| Formula | Case | Method | Minimum Zr-Ni distance from the solute [Å] | Minimum Zr-Al distance from the solute [Å] | Volume of the Voronoi polyhedron around the Zr solute [Å3] |
|---|---|---|---|---|---|
| substitutional Zr at the Ni site of the Σ5 (310)[001] symmetric tilt grain boundary in CsCl-type NiAl | most stable site, one solute atom per 0.78 nm² | r2SCAN | 2.66 | 2.70 | 15.7 |